Simulation summary

crystal  symmetry  case  functional  remark  result
gas-phase reaction (CH3)2NNH2 → N(CH3)2 + NH2  -  -  r2SCAN+rVV10//PBE0-D3(BJ)  not checked against measurements  molar reaction enthalpy at 298 K 228.5 kJ/mol
wurtzite Ga$_{0.75}$Sc$_{0.25}$N containing 8.33 at.% lutetium relative to total cations  -  fully relaxed Ga$_{32}$Sc$_{12}$Lu$_4$N$_{48}$ supercell, one special quasi-random structure  HSE06 hybrid DFT  not checked against measurements  thickness coupling coefficient kt² 11.1 %
N substituting for one Si atom at a depth of 0.4 Å in Si-terminated ZrSi$_2$(021)  -  axes c < a < b, N relaxes off the site  rev-vdW-DF2  this method missed its lab check on pure metals  substitution energy of N for Si (N referenced to gas-phase NH$_3$ minus 3/2 H$_2$, Si to solid Si) 0.50 eV; impurity segregation energy, E(this site) − E(same site type 5.3 Å deep) -2.43 eV
cubic GaP  -  N-H pair (N$_{\mathrm{P}}$–H$_{\mathrm{i}}$), ground-state configuration in each charge state  DD-r2SCAN  not checked against measurements  relaxation volume of the defect with charge 0 -6.6 Å3; slope of the defect formation energy versus biaxial strain in the (001) plane (tensile positive) for charge state 0 43 meV/%; minimum ∂E$_{form}$/∂ε over orientations, uniaxial tension along [110] with lateral relaxation, charge state 0 -29 meV/%; strain sensitivity of the defect formation energy under [110] uniaxial tensile stress, signed maximum over orientations (q = 0) 71 meV/%
Si0.5Ge0.5(100)-(2×1), with one H on each dimer atom, after adsorbing 0.8 O per nm²  -  1.23 nm² cell  RPBE//r2SCAN+rVV10  a rebuilt layer, which a real surface needn't reach; one random arrangement of the alloy; r2SCAN+rVV10 missed its lab check on level shifts  ΔE$_{vac}$ vs. the unmodified surface (referenced to the potential deep in the slab) 0.04 eV
m-HfO$_2$  -  interstitial Fe (Fe$_{\mathrm{i}}$), charge state +3, 3 unpaired electrons, free-carrier scattering neglected, defect concentration 1 × 10²⁰ cm⁻³, directionally averaged  PBEsol (partly with r2SCAN force constants) + T-matrix and Boltzmann transport  the same calculation in r2SCAN missed its lab check on dopants that give free carriers; the defect's scattering is probably a little low; leaves out scattering by the defect's spin or reorientation; the host's anharmonic force constants fit less well than usual  relative reduction in κ$_{ph}$ (300 K) 22 %; defect-induced thermal resistivity at 300 K 21 m K/kW
NiSi  #62  migration of the B interstitial, B$_2$H$_6$/H$_2$ atmosphere with 1 bar of each gas, along the fastest direction [100], extrapolated from the dilute regime assuming no compound forms  RPBE + harmonic transition-state theory on rescaled r2SCAN geometries and vibrations  not checked against measurements; a lower path may have been missed  base-10 logarithm of the permeability in atoms per meter per second at 100 °C -9.0; base-10 logarithm of the permeability in atoms per meter per second at 400 °C 7.5; base-10 logarithm of the permeability in atoms per meter per second at 800 °C 15.2
H atom elimination upon electron attachment to isolated InH(NH$_3$) yielding In(NH$_3$)⁻ as fragments held weakly together  -  -  PBE0-D3(BJ)//ωB97X-D3(BJ)  not checked against measurements  0 K thermochemical limit for the reaction 2.22 eV